Formula & Case & Theory & Remark & Result \\
\hline
organosilicate glass (SiCOH) with one methyl group to three Si (modelled as Si30C10O55H30) & one Cl2 molecule, at one cell's lowest site, centred 2.61 Å from the nearest atom of the undisturbed glass, closest contact Cl to H 2.73 Å, at rest & r2SCAN+rVV10 & the glass is a bond-switching model & overall charge on the molecule by Bader partitioning -0.02 e; bond length r of the molecule 1.988 Å; max. glass-atom displacement 0.38 Å; strain energy stored in the glass 0.03 eV \\
a-In–Ga–Zn–O with cation ratio In:Ga:Zn = 2:1:1 & O atom (bonded to 2 In and 1 Ga at 1.91 to 2.23 Å), undefected host, quenched structure no. 1 & LAK on r2SCAN geometries & such values missed their lab check; a learned potential made the glass & nuclear quadrupole coupling constant C_Q of ¹⁷O 3.83 MHz \\
a-InGaO (In:Ga = 3:1) & O atom (neighbours Ga at 1.89 Å (which has 5 O), In at 2.16 Å (5 O), In at 2.22 Å (6 O), In at 2.25 Å (5 O); 3.89 Å from the defect) at an O vacancy (charge +2; the missing O was bonded to 1 In and 2 Ga; nearest metals Ga at 2.1 Å, In at 2.3 Å, Ga at 2.8 Å, In at 3.4 Å and Ga at 3.4 Å) & LAK with a full core hole on r2SCAN geometries & such values missed their lab check; a learned potential made the glass; includes a lasting rearrangement of the glass & O K-edge absorption onset shift relative to the same atom without the defect -0.14 eV; shift in the center of gravity of the O K-edge absorption relative to the same atom without the defect -0.24 eV \\
Cr + In system (two neutral atoms in free space) & different orbitals for different spins, lowest state found & scalar-relativistic r2SCAN & spin-contaminated, so the true ground state's may differ & number of excess majority-spin electrons at a distance of 2 Å 5; number of excess majority-spin electrons at a distance of 2.2 Å 5 \\
wurtzite AlN with 8.33% Lu on the cation sublattice & (0001)-oriented film at +2% epitaxial strain, biaxial, one Al44Lu4N48 special quasirandom structure, uniform switching through the hexagonal layered (h-BN-type) phase & LDA & not checked against measurements & ferroelectric switching barrier 224.8 meV per formula unit; ΔE(reversed − initial), same dopant site occupancy 0.2 meV per formula unit; Ps along c (ΔP/2) 118.1 μC/cm2 \\
CsCl-type RuSi(110) (Ru/Si-terminated) with an atomic P adlayer & periodic surface cell of 0.97 square nanometres & rev-vdW-DF2 & - & eΦ at an adsorbate coverage of 16.5 per nm² 4.75 eV; adsorbate Bader charge, averaged over the adlayer, at 16.5 adsorbates/nm² -0.13 e \\
Si4O5N2 on Si(001) & N atom (bonded to 3 Si at 1.69 to 1.72 Å; 4.9 Å from the defect's centre; 1.9 Å into the amorphous Si4O5N2 from the interface) at interstitial H (charge -1; 1.4 Å into the Si from the interface) in a stack & HSE06 & one small model of the interface & ground-state IAO charge of N -1.15 e \\
gas-phase reaction SnCl3(acac) → SnCl2(acac) + Cl & acac: acetylacetonato & a collision-limit estimate on CCSD(T)//PBE0-D3(BJ) & not checked against measurements & upper-bound log10 k(p→∞) at 200 °C, with k in s⁻¹ -20.3; upper-bound log10 k(p→∞) at 300 °C, with k in s⁻¹ -13.8; upper-bound log10 k(p→∞) at 400 °C, with k in s⁻¹ -9.2 \\